{"compound": "Sc₃RuC₄", "space_group": "Immm", "method": "DFT-r2SCAN", "Im ε_inter at ħω = 3 eV": 14, "Im ε_inter at ħω = 5 eV": 8.0}
{"compound": "Pd₂ZnAl₃", "space_group": "P4/mmm", "method": "DFT-r2SCAN", "Im ε_inter at ħω = 0.5 eV": 57, "Im ε_inter at ħω = 0.75 eV": 58, "Im ε_inter at ħω = 1 eV": 49, "Im ε_inter at ħω = 1.25 eV": 49, "Im ε_inter at ħω = 1.5 eV": 33, "Im ε_inter at ħω = 2 eV": 24}
{"compound": "V₂Ni₄Pt₃", "space_group": "C2/m", "method": "DFT-r2SCAN", "Im ε_inter at ħω = 3 eV": 19, "Im ε_inter at ħω = 5 eV": 6.1}
{"compound": "Y₂Ir₃Pd₂B₄", "space_group": "Fmmm", "method": "DFT-r2SCAN", "Im ε_inter at ħω = 0.5 eV": 51, "Im ε_inter at ħω = 0.75 eV": 38, "Im ε_inter at ħω = 1 eV": 23, "Im ε_inter at ħω = 1.25 eV": 18, "Im ε_inter at ħω = 1.5 eV": 16, "Im ε_inter at ħω = 2 eV": 17}